Q: What does r2SCAN + T-matrix and Boltzmann transport give for interstitial Zn in cubic BAs (space group F-43m) (charge +2, no free-carrier scattering, 1e20 defects/cm³) (remark: this method missed its lab check on dopants that give free carriers)?
A: The thermal conductivity (lattice part, 200 K) is 185 W m⁻¹ K⁻¹, the thermal conductivity (lattice part, 400 K) is 108 W m⁻¹ K⁻¹ and the thermal conductivity (lattice part, 600 K) is 84.7 W m⁻¹ K⁻¹.

Task: estimate the r2SCAN on r2SCAN+rVV10 geometries result for the reaction P-O + H2O → P-OH + H-O of one molecule with one P-O bond in B- and P-doped silica glass with B:P:Si = 3:2:14 (simulated as Si28B6P4O75) (at one 1.57 Å bond of the attacked PO4 unit, selected for low transition-state energy, the leaving O bridging 1 P and 1 Si at an angle of 128°) (remark: not checked against measurements; the glass is a bond-switching model).
Answer: reactant complex energy with respect to the isolated molecule and the empty glass -0.36 eV

Task: estimate the ωB97M(2) with measured sublimation enthalpies and rev-vdW-DF2's formation energy of the solid result for the reaction IrH(PF3)4(g) + 5 Al(CH3)3(g) + 13 H2(g) → IrAl(s) + 4 AlF3(g) + 15 CH4(g) + 4 PH3(g) (remark: the same calculation in ωB97M-V missed its lab check).
Answer: heat of reaction at 298 K (ΔH) -17.06 eV

Task: estimate the RPBE//r2SCAN+rVV10 result for the reaction HCl(g) → HCl(surface, split or whole) on initially bare m-HfO2(-111) after adsorption of 0.8 HCl/nm² (1.31 nm² slab cell) (remark: not checked against measurements).
Answer: average ΔE of reaction over the coverage range from zero to the present coverage -1.24 eV

Task: estimate the transition-state theory on rev-vdW-DF2//r2SCAN+rVV10 result for H2 adsorbed on amorphous Si3N4 with 4.3 NH2 and 4.3 NH per nm², carrying the product of Ru(chd)(CO)3 → Ru(chd)(CO)2* + CO (1.16 nm² cell, gas at 10 Pa) (remark: not checked against measurements; one patch of a glass that a learned potential made; the slab has a lower form).
Answer: log10(equilibrium coverage) of the molecularly adsorbed species at 250 °C, as a fraction of sites and with reactions neglected -7.1

Q: What does rev-vdW-DF2 give for Rh(CH3C(O)CC(CH3)O)(acac) adsorbed on Al/Rh-terminated RhAl(110) (acac: acetylacetonate)?
A: The length of the longest Rh-O bond within the adsorbed species is 2.10 angstrom, the length of the longest C-O bond within the adsorbed species is 1.38 angstrom and the length of the longest Rh-C bond within the adsorbed species is 2.17 angstrom.

Q: What does HSE06 on r2SCAN geometries give for an O atom (bonded to 2 Ga and 1 Zn; 3.94 Å from the defect) at an O vacancy (charge +2; the missing O was bonded to 2 Ga and 1 Zn; nearest metals Ga at 2.3 Å, Ga at 2.8 Å, Zn at 3.4 Å and In at 4.0 Å) in amorphous InGaZnO4 of low density (5.24 g/cm³) (remark: such values missed their lab check; a learned potential made the glass)?
A: The ¹⁷O QCC (C_Q) is 5.74 MHz.

Task: estimate the B2GP-PLYP-D3(BJ)//ωB97X-D3(BJ) result for dissociative electron attachment to gas-phase SiH3(NCO) yielding SiH2(NCO)⁻ + H (remark: not checked against measurements).
Answer: 0 K thermochemical limit for the reaction 2.05 eV